Simulation summary

MgBeSe2 (space group Pna21) by r2SCAN meta-GGA -> mean atomic volume 21 A^3/atom